First-principles data

Task: estimate the r2SCAN on HSE06 geometries result for the C$_{i}$–B$_{C}$ complex in 4H-silicon carbide (4H polytype, charge 0, spin 1/2, on the quasi-cubic site of C, about Cs symmetry, nucleus: C with 4 Si at 1.84 to 1.91 Å, 2.62 Å from the atom with the most spin, mean of 2 alike) (remark: this charge is never the stable one; in a test radical the isotropic part was over 25% off the all-electron value).
Answer: carbon-13 contact hyperfine coupling 22.0 MHz and b(¹³C) (where A∥ = a + 2b) 2.93 MHz